1. SrTiO<sub>3</sub> (100)/As<sub>2</sub>Te<sub>3</sub> (100): r2SCAN+rVV10 with HSE06 band edges valence band offset of SrTiO<sub>3</sub> with respect to As<sub>2</sub>Te<sub>3</sub> -1.73 eV, conduction band offset of SrTiO<sub>3</sub> with respect to As<sub>2</sub>Te<sub>3</sub> 0.942 eV
2. Nb<sub>2</sub>O<sub>5</sub> (100)/InSbS<sub>3</sub> (001): r2SCAN+rVV10 with HSE06 band edges valence band offset of Nb<sub>2</sub>O<sub>5</sub> with respect to InSbS<sub>3</sub> -1.95 eV, conduction band offset of Nb<sub>2</sub>O<sub>5</sub> with respect to InSbS<sub>3</sub> 0.00740 eV
3. R-3m RbTbS2(10-14) on R-3 CaPdF6(01-12): r2SCAN+rVV10 with HSE06 band edges (remark: 4f levels left out) valence band offset of RbTbS<sub>2</sub> with respect to CaPdF<sub>6</sub> 3.33 eV, conduction band offset of RbTbS<sub>2</sub> with respect to CaPdF<sub>6</sub> 2.02 eV
4. Cm InGa3N4(010) [wurtzite (11-20)] on Pna21 CdP2(100): r2SCAN+rVV10 with HSE06 band edges valence band offset of InGa<sub>3</sub>N<sub>4</sub> with respect to CdP<sub>2</sub> -0.587 eV, conduction band offset of InGa<sub>3</sub>N<sub>4</sub> with respect to CdP<sub>2</sub> -0.517 eV
5. P-3m1 TiS2(0001) on P212121 BaSiO3(001): r2SCAN+rVV10 with HSE06 band edges valence band offset of TiS<sub>2</sub> with respect to BaSiO<sub>3</sub> 0.864 eV, conduction band offset of TiS<sub>2</sub> with respect to BaSiO<sub>3</sub> -4.98 eV
6. CdTe (100)/Ca<sub>2</sub>Ge (100): r2SCAN+rVV10 with HSE06 band edges valence band offset of CdTe with respect to Ca<sub>2</sub>Ge -0.961 eV, conduction band offset of CdTe with respect to Ca<sub>2</sub>Ge -0.365 eV
7. cubic ZrO<sub>2</sub> (110)/La<sub>2</sub>SiO<sub>5</sub> (10-1): r2SCAN+rVV10 with HSE06 band edges valence band offset of ZrO<sub>2</sub> with respect to La<sub>2</sub>SiO<sub>5</sub> 0.496 eV, conduction band offset of ZrO<sub>2</sub> with respect to La<sub>2</sub>SiO<sub>5</sub> -0.751 eV
8. CdZnTe<sub>2</sub> (100) [zincblende (110)]/tetragonal BaTiO<sub>3</sub> (110), lattice match 2: r2SCAN+rVV10 with HSE06 band edges valence band offset of CdZnTe<sub>2</sub> with respect to BaTiO<sub>3</sub> 2.28 eV, conduction band offset of CdZnTe<sub>2</sub> with respect to BaTiO<sub>3</sub> 0.525 eV
9. SrMoO<sub>4</sub> (101)/SrF<sub>2</sub> (111): r2SCAN+rVV10 with HSE06 band edges valence band offset of SrMoO<sub>4</sub> with respect to SrF<sub>2</sub> 2.47 eV, conduction band offset of SrMoO<sub>4</sub> with respect to SrF<sub>2</sub> -1.42 eV
10. CdCN<sub>2</sub> (01-12)/La<sub>2</sub>O<sub>2</sub>Se (0001): r2SCAN+rVV10 with HSE06 band edges valence band offset of CdCN<sub>2</sub> with respect to La<sub>2</sub>O<sub>2</sub>Se -0.441 eV, conduction band offset of CdCN<sub>2</sub> with respect to La<sub>2</sub>O<sub>2</sub>Se -0.105 eV
11. SrZn<sub>2</sub>P<sub>2</sub> (0001)/CaO (100): r2SCAN+rVV10 with HSE06 band edges valence band offset of SrZn<sub>2</sub>P<sub>2</sub> with respect to CaO 2.36 eV, conduction band offset of SrZn<sub>2</sub>P<sub>2</sub> with respect to CaO -1.51 eV
12. Ba<sub>3</sub>P<sub>2</sub>O<sub>8</sub> (0001)/Bi<sub>2</sub>Te<sub>2</sub>Se (0001): r2SCAN+rVV10 with HSE06 band edges valence band offset of Ba<sub>3</sub>P<sub>2</sub>O<sub>8</sub> with respect to Bi<sub>2</sub>Te<sub>2</sub>Se -0.494 eV, conduction band offset of Ba<sub>3</sub>P<sub>2</sub>O<sub>8</sub> with respect to Bi<sub>2</sub>Te<sub>2</sub>Se 6.27 eV
13. P4/nmm SnO(001) on Pa-3 PtP2(100): r2SCAN+rVV10 with HSE06 band edges valence band offset of SnO with respect to PtP<sub>2</sub> 0.511 eV, conduction band offset of SnO with respect to PtP<sub>2</sub> -1.00 eV
14. YCuS<sub>2</sub> (001)/Si (111): r2SCAN+rVV10 with HSE06 band edges valence band offset of YCuS<sub>2</sub> with respect to Si -0.813 eV, conduction band offset of YCuS<sub>2</sub> with respect to Si 0.722 eV
15. Cu<sub>2</sub>CdGeSe<sub>4</sub> (001)/MoSe<sub>2</sub> (0001): r2SCAN+rVV10 with HSE06 band edges valence band offset of Cu<sub>2</sub>CdGeSe<sub>4</sub> with respect to MoSe<sub>2</sub> 0.423 eV, conduction band offset of Cu<sub>2</sub>CdGeSe<sub>4</sub> with respect to MoSe<sub>2</sub> -0.151 eV
16. Te (10-10)/ZnSnO<sub>3</sub> (11-20): r2SCAN+rVV10 with HSE06 band edges valence band offset of Te with respect to ZnSnO<sub>3</sub> 2.87 eV, conduction band offset of Te with respect to ZnSnO<sub>3</sub> 0.139 eV